tetragonal Sr4NaGeSe4 in P-4; r²SCANh; cell volume per atom 30.1 Å³/atom
rhombohedral YAlO3 (yttrium orthoaluminate) in R-3c; DFT-r2SCAN; computed bandgap energy 5.68 eV
monoclinic Co2V2O7 (cobalt pyrovanadate) in P2_1/c; DFT-r2SCAN; modulus of elasticity in shear 52 GPa; modulus of elasticity 135 GPa
tetragonal niobium nitride (Nb2N3) in P4_2/nmc, (001) facet; DFT-r2SCAN; workfunction 5.27 eV
orthorhombic ScH2I in Pcca; DFT-r2SCAN; cell volume per atom 19.7 Å³/atom
trigonal Zr5TlB8Bi in P3m1; r²SCAN+rVV10; calculated density 7.92 g/cm^3; ΔE vs. competing phases 65 meV/atom; atomization energy per atom 6.55 eV per atom; density of states at the Fermi level 0.13 per eV per atom
Bi23MoSe30S6 in Cm; r²SCAN+rVV10; modulus of elasticity in shear 17 GPa; modulus of elasticity 42 GPa
Pd13Be11Zn2 in Cmmm; DFT-PBEsol; calculated density 9.03 g/cm^3; density of states at the Fermi level 0.35 per eV per atom
orthorhombic iron boride (Fe23B6) in Cmmm; DFT-r2SCAN; enthalpy of formation -0.12 eV per atom
tetragonal intermetallic BaSc4Ru4 in I4/mmm; DFT-r2SCAN; magnetization M 0.00 μ_B/atom
monoclinic NiZnP2S6 in P2/m; r²SCAN+rVV10; magnetization M 0.00 μ_B/atom
tetragonal iridium zinc gallium arsenide (Ir8ZnGa5As) in P4mm; DFT-r2SCAN; calculated density 15.79 g/cm^3; ΔE vs. competing phases 84 meV/atom; atomization energy per atom 5.37 eV per atom; density of states at the Fermi level 0.20 per eV per atom